Calculated properties

When a single gold atom on the (211) face of tungsten is calculated with r2SCAN+rVV10 (remark: this method missed its lab check on metal adatoms; the program warned about an electronic state; the slab's magnetism may be an artefact), the adsorption energy relative to the free atom (negative = bound) is -4.538 eV.

When a single Zn adatom on two layers of pseudomorphic Zn on Cu(100) is calculated with r2SCAN+rVV10 (remark: this method missed its lab check on metal adatoms; the adatom is metastable, as it's lower once it enters or rearranges the surface; the adatom is partly embedded, or the surface buckles under it; the added element's arrangement is assumed), the adsorption energy relative to the free atom (negative = bound) is -1.459 eV.